First-principles data

CeNiGa (P-62m)
functional: r²SCAN
net magnetic moment: 0.00 μB per atom